Calculated properties

formula & symmetry & case & theory & remark & result \\
\hline
NiSi2 & Fm-3m & interstitial fluorine (F_{i}) diffusion, at 1 bar F2, assuming a dilute solution and no compound formation & RPBE + harmonic transition-state theory on rescaled r2SCAN geometries and vibrations & not checked against measurements & log₁₀ of the permeability Φ (atoms m⁻¹ s⁻¹) at 100 °C 6.8; log₁₀ of the permeability Φ (atoms m⁻¹ s⁻¹) at 400 °C 12.0; log₁₀ of the permeability Φ (atoms m⁻¹ s⁻¹) at 800 °C 14.5 \\
alpha-Al2O3 & R-3c & C on O's site next to Zn on Al's site, charge +2, C1 symmetry, local vibrational mode: the highest of 2 & DFT (r2SCAN) & its lab check passed, but had no case like this & harmonic vibrational frequency shift on substituting ¹³C for the defect's ¹²C -25.7 cm⁻¹ \\
amorphous LaAlO3 network & - & reaction La-O + H2 → La-H + H-O of one molecule with one La-O bond, single 2.4 Å bond chosen for low ETS, 7 O around the attacked La, 1 Al and 2 La around the leaving O, whose other bonds make 102° and 125° with this one & r2SCAN+rVV10 & barely checked against measurements; a learned potential made the glass; probably about 0.2 eV too low, to judge by coupled cluster on molecules; the search is unsure in glasses with a metal & energy of the activated complex relative to the free gas and the bare glass 0.38 eV; activation energy relative to the molecule's lowest-energy state next to the bond 0.10 eV \\
clean (2×4)-reconstructed (001) surface of InP with mixed dimers & - & neutral O atom on P's site, 2.77 nm² surface cell & r2SCAN+rVV10 & - & Bader charge of the O atom in the third atomic layer -1.27 e; oxygen Bader charge, fifth atomic layer -1.27 e; Bader charge of the O atom (in the seventh atomic layer) -1.27 e \\
the transition state of the gas-phase oxidative addition CoCl2 + H2O → CoH(OH)Cl2 & - & doublet path & ωB97X-D3(BJ) & - & O···H separation in the bond undergoing cleavage 1.66 Å; Mayer bond order for the O-H bond being cleaved 0.21; Co-O distance (forming bond) 1.75 Å; MBO(Co···O) for the bond being formed 0.95; Co-H distance (forming bond) 1.43 Å; MBO(Co···H) for the bond being formed 0.69 \\
HfZrO4 & Pc & C on O's site next to Y on Hf's site, polar orthorhombic phase, Hf and Zr in alternate (001) planes, charge +1, on the O site with 2 Zr at 2.04 to 2.16 Å and 1 Hf at 2.13 Å, atom: Zr with 6 O at 2.03 to 2.28 Å and 1 C at 2.12 Å, 2.1 Å from the defect & PBEsol ΔSCF on r2SCAN geometries & such values missed their lab check, which had only other elements & Zr 3d BE shift vs. pristine crystal -0.90 eV \\
a-In–Ga–Zn–O with cation ratio In:Ga:Zn = 1:4:1 & - & O atom (bonded to 3 Ga; 2.63 Å from the defect) at an O vacancy holding two H (charge +2; as one H on metal and a hydroxyl; the missing O was bonded to 2 Ga and 1 Zn; nearest metals Ga at 1.9 Å, Ga at 2.2 Å, Zn at 2.6 Å, Ga at 3.0 Å and Ga at 3.6 Å) & DFT (r2SCAN) & such values missed their lab check; a learned potential made the glass & ¹⁷O QCC (C_Q) 5.15 MHz; EFG tensor asymmetry 0.50 \\
monoclinic ZrO2 & - & osmium atom occupying a zirconium lattice site (Os_{Zr}), charge -1, spin 1/2, about C1 symmetry, nucleus: O with 3 Zr at 2.14 to 2.29 Å and 1 Os at 2.21 Å, 2.21 Å from the atom with the most spin & r2SCAN on HSE06 geometries & - & nuclear quadrupole coupling constant of ¹⁷O -2.44 MHz; site spin magnetisation (Voronoi-cell integration) 0.017 electrons \\
clean GaAs(111)B-2×2 & - & reaction H2S(g) → SH* + H* (dissociative adsorption) at two atoms of one trimer (bare As and bare As), 1.66 nm² cell & RPBE//r2SCAN+rVV10 & not checked against measurements & binding energy before reaction (negative if bound) 0.03 eV \\
TiN(111):O (full layer at next-N sites) with H on 1 in 3 O & - & band of the antisymmetric Mo-O stretch of O bonded to Mo (one mode per cell) at the reacting site after the step O-H* + MoO2Cl2 → O-MoO2Cl* + HCl, cell area 0.9 nm² & rev-vdW-DF2 & such values missed their lab check in r2SCAN+rVV10; an idealized termination; the product may have lower forms & harmonic normal-mode frequency 925 cm⁻¹ \\
Mo substituting for Si at the coincidence interface of Si-terminated CoSi2(111) with Ru(0001) & - & substituting for Si 2.5 Å from the interface plane, one solute atom per 0.86 nm², matched at 7:13 surface cells, rotated by 5.2°, Ru strained by 2% and 2% & DFT (r2SCAN) & not checked against measurements; an idealized interface, with no sites tried inside the Ru & E_seg relative to a substitutional site in bulk CoSi2 (negative if bound) 0.20 eV \\
amorphous ZnSnO3 network & - & reaction Zn-O + H2 → Zn-H + H-O of one molecule with one Zn-O bond, at one 2.07 Å bond chosen for a low-energy saddle point, where the Zn under attack has 4 O neighbours and the leaving O has 3 Zn and 1 Sn, its other bonds lying at 97°, 111° and 125° to this one & PBE0-D3(BJ) on r2SCAN+rVV10 geometries & the same calculation in r2SCAN+rVV10 missed its lab check on reaction energies; a learned potential made the glass; the search is unsure in glasses with a metal; reducing the cations instead may be far more favourable; includes a lasting rearrangement of the glass & energy change on reaction, starting from the free gas and the gas-free glass (negative when favoured) 0.58 eV \\
gas-phase dissociative electron attachment e⁻ + IrCp(NCMe) → Ir(NCMe)⁻ (rearranged) + Cp & - & NCMe: acetonitrile & B2GP-PLYP-D3(BJ)//ωB97X-D3(BJ) & not checked against measurements; a ground state's spin is unsure & thermodynamic threshold energy at 0 K 3.82 eV \\
elementary step H2* → 2H* on Ir(111) with a N precoverage of 5.8 × 10¹⁴ atoms/cm² & - & surface cell area 1.03 nm² & r2SCAN+rVV10//rev-vdW-DF2 & the same calculation in rev-vdW-DF2 missed its lab check on clean surfaces' barriers; the saddle is mainly another motion than the bond's breaking; the clean surface's value is doubtful; the top lies below the separated reactants or products & TS energy shift, covered minus clean surface, gas-referenced -0.06 eV \\
Hf & P63/mmc & lithium in an interstitial position (Li_{i}) & DFT (r2SCAN) & not checked against measurements & dissolution energy of Li, referenced to bulk Li 2.86 eV \\
gas-phase Al(CH3CH(CH3)O)(CH3)2 + CH3SH → Al(CH3CH(CH3)O)(CH3S)(CH3) + CH4 & - & - & PBE0-D3(BJ)//ωB97X-D3(BJ) & the same calculation in ωB97M-V missed its lab check on activation energies & 298 K activation enthalpy for the singlet channel measured from the separated-reactant asymptote 5.3 kJ mol⁻¹ \\
reaction Co(EtCp)2* → Co(EtCp)* + (EtCp)* on Si-terminated CoSi2(111) precovered with 2.7 N(CH3)2 per nm² & - & surface cell area 1.49 nm² & rev-vdW-DF2 & - & Co–C distance in the transition state, breaking bond 2.42 Å; rigid-slab imaginary frequency at the first-order saddle point, given as a positive number 67 cm⁻¹; net adsorbate charge at the transition state from Bader analysis -0.49 e; E_ZPE(TS) − E_ZPE(IS) -0.06 eV \\
F/Al(110) at a coverage of 17.8 atoms/nm² & - & recoil ejection of F from the surface, F recoil perpendicular to and away from the surface, outermost site, 2 F–Al surface bonds, cell area 0.90 nm², 0 K & r2SCAN molecular dynamics & not checked against measurements & estimated outward kinetic energy of the ejected F atom after a recoil of 11.46 eV 2.11 eV \\
reaction Si2H6* + F* → SiH3SiH2* + HF* on Si-terminated MnP-type RhSi(011) (axes b < a < c) precovered with 10.1 F per nm² & - & surface cell area 1.58 nm² & RPBE//rev-vdW-DF2 & the layer has a lower arrangement that the search missed; the barrier may be too high, as the path starts above the reactants' lowest state; the surface itself rearranges; the layer rearranges into a lower form than its reference; may include a further rebuilding of the surface; a lower path, on which other bonds change too, may exist; the clean surface was searched harder than the layer; the clean surface's value is doubtful & TS energy shift, covered minus clean surface, gas-referenced 2.63 eV \\
reaction MoH2(EtCp)2* → MoH2(cyclo[C(CH2CH2)CHCHCHCH])(EtCp)* + H* on Mo(110) precovered with 1.7 (EtCp) per nm² & - & surface cell area 1.75 nm² & harmonic transition-state theory on rev-vdW-DF2 & this method missed its lab check on clean surfaces' barriers; may be too fast, as any rise to the separated fragments isn't counted & common logarithm of the reaction probability per surface collision from the gas phase at 300 °C, layer blocking not included 0.0 \\
a-In–Ga–Zn–O with cation ratio In:Ga:Zn = 2:1:1 & - & O atom (neighbours Ga at 1.83 Å (which has 4 O), Zn at 1.90 Å (4 O), In at 2.18 Å (3 O); 2.27 Å from the defect) at an O vacancy holding one H (charge -1; as H on metal; the missing O was bonded to 1 In and 2 Ga; nearest metals Ga at 1.9 Å, Ga at 2.0 Å, In at 2.3 Å, In at 3.0 Å and Zn at 3.5 Å) & HSE06 on r2SCAN geometries & such values missed their lab check; a learned potential made the glass; it may ionize in a larger cell; metals trap two of the electrons, and in HSE06 such forms are almost never as stable as charge +1; the sign means little, as η is near 1 & ¹⁷O QCC (C_Q) 3.66 MHz; EFG tensor asymmetry 0.87 \\
an O vacancy with added H and F near the interface of amorphous HfO2 on amorphous SiO2 & - & 1.2 Å into the amorphous HfO2 from interface 1 & HISS & one site in one model; the same calculation in HSE06 missed its lab check & E(+2/0) − EV, with EV of amorphous HfO2 3.86 eV \\
reaction Al(C2H5)(EtCp)* → Al(EtCp)* + C2H5* on Al/Ir-terminated IrAl(110) & - & - & harmonic transition-state theory on r2SCAN+rVV10//rev-vdW-DF2 & the same calculation in rev-vdW-DF2 missed its lab check on barriers; an adsorbate's ring lies on the surface, and has nearly left its metal; a much lower path may exist; no saddle was found on the path & log10 kf(200 °C) in s⁻¹ 1.1; log10 kf(300 °C) in s⁻¹ 3.5; log10 kf(400 °C) in s⁻¹ 5.2 \\
GaSb & F-43m & under a constant hydrostatic pressure of 8 GPa, in shear on (111) along [11-2], other stresses relaxed, stress and strain counted from the hydrostatic state & RPBE & - & true shear stress at a shear strain of 21% 2.61 GPa; true shear stress at a shear strain of 24.5% 2.51 GPa \\